Calculated properties

| crystal | symmetry | case | observed | theory | remark | CBM effective mass [m_0] |
|---|---|---|---|---|---|---|
| LiAuBr2 | R-3m | - | - | r2SCAN+D3(BJ) | - | 0.45 |
| Mg8SeTe7 | Pmm2 | - | - | LDA | - | 0.18 |
| BaSCl | C2/m | - | - | LDA | - | 1.04 |
| MgZn3Te4 | P3m1 | - | - | r2SCAN+D4 | - | 0.13 |
| Be2Si2P3As | P1, triclinic | ordered P1 structure with 58% unlike-atom pairs | - | optB86b-vdW | - | 0.30 |
| Tl2HfCl4Br2 | C2/m, monoclinic | - | - | HSE06 | doubtful: two programs disagree under PBEsol | 1.61 |
| Na2ZnBr4 | Cmmm, orthorhombic | (001) in-plane biaxial strain of +2% | - | PBEsol | - | 0.37 |
| Co4Sb4SeS3 | R3, rhombohedral | - | - | HSE06 | - | 2.51 |
| BaSrTi2Sn4O12 | I4mm, tetragonal | (001) in-plane biaxial strain of -1% | - | PBEsol | doubtful | 0.74 |
| C2N2O6S2 | C2/c, monoclinic | - | - | HSE06+D3(BJ) | doubtful | 5.10 |
| AsGaO2S | P4mm, tetragonal | - | - | HSE06 | - | 0.26 |
| ordered SnSe0.75Te0.25 | - | two-dimensional crystal, biaxial in-plane strain ε = +0.75% | - | HSE12s | doubtful | 0.16 |
| gadolinium scandium oxide | P63/mmc, hexagonal | - | - | r2SCAN | - | 0.93 |
| C2N2O3 | Pnma, orthorhombic | - | - | rVV10 | - | 1.84 |
| InGa5P2As4 | Pm, monoclinic | (001) in-plane biaxial strain of +2.4% | - | HSE06 | - | 0.06 |
| zinc-blende GaN | F-43m | - | electron mass 0.15 m_e (zincblende) | HSE06 | - | 0.20 |
| GeH3Cl | Cmc21 | - | - | HSE06+D3 | - | 0.57 |
| SrZrTi2O7 | C2, monoclinic | - | - | HSE06 | - | 1.74 |
| copper(I) dicyanamide | Pnma, orthorhombic | (001) in-plane biaxial strain of +1% | - | PBEsol | doubtful | 0.65 |
| SrMoS4 | I41/amd, tetragonal | +4.5% (001) biaxial strain, out-of-plane dimension fixed | - | PBEsol | - | 0.61 |
| tetragonal silver gallium disulfide | - | - | - | mBEEF | - | 0.20 |
| Al2Sn2O7 | C2/c, monoclinic | - | - | PBEsol | - | 0.34 |
| C10H8N2 | P21/c | at 4.5 GPa | - | r2SCAN+rVV10 | - | 3.04 |
| CaGa2Se2Te2 | Cccm, orthorhombic | (001) in-plane biaxial strain of +3.6% | - | PBEsol | - | 0.34 |
| hafnium(IV) silicate | Cmmm, orthorhombic | lattice parameters set to TiSiO4 values | - | WC | - | 0.59 |
| InAl2BP4 | Cm, monoclinic | - | - | r2SCAN | - | 0.38 |
| SnPb7Se4Te4 | Pm, monoclinic | - | - | rev-vdW-DF2 | doubtful | 0.12 |
| C3H6N10O3 | P1, triclinic | at p = 4 GPa | - | mBEEF | doubtful | 4.89 |
| CsAgF6 | R-3, rhombohedral | - | - | LMBJ | doubtful | 7.73 |
| ZnInAsTe | R3m, rhombohedral | - | - | r2SCAN | - | 0.05 |
| Al2AsSb | Aem2 | - | - | r2SCAN | doubtful | 0.32 |
| C4H5N2O3P | P21/c, monoclinic | at p = 4 GPa | - | LDA | - | 2.01 |